Calculated properties

Ag6InSn (P4/mmm) was studied in MACE-MPA-0 (machine-learned potential), where its volume per atom equals 19 Å^3/atom.

Within vdW-DF, the neutral S vacancy (site 4 of 4) in SnSSe (P3m1) (36-atom cell, from the pure elements) (remark: doubtful: it includes the strain energy of another functional's geometry) is found to have an E_f of 1.1 eV.

Within rev-vdW-DF2, an atomically thin sheet of α-GeSe (2 layers) is found to have a cleavage energy Ecl of 0.5 J/m².

the tetragonal ZrO2 (100) surface (9.0 Å film) was studied in BLYP, where its ionization potential equals 4.9 eV.

the hexagonal WN (11-20) surface (P-6m2) (10.0 Å film) was studied in DFT-PBEsol, where its surface energy per unit area equals 2.0 J/m².

An atomically thin sheet of Cr2BrCl5 was studied in DFT-PBE (remark: doubtful: it includes the strain energy of another functional's geometry), where its ΔE_mix vs. isostructural 2D CrBr3 and 2D CrCl3 equals 2.262 meV/atom.

the Fe2GaAs (100) surface (P2_1) (9.1 Å film) was studied in DFT-PBE (remark: doubtful: it includes the strain energy of another functional's geometry), where its surface energy per unit area equals 1.6 J/m².

The neutral S vacancy (site 1 of 2) in a sheet of W4S3O5 (36-atom cell) was studied in DFT (LDA) (remark: doubtful), where its electron affinity (EA) equals 4.7 eV.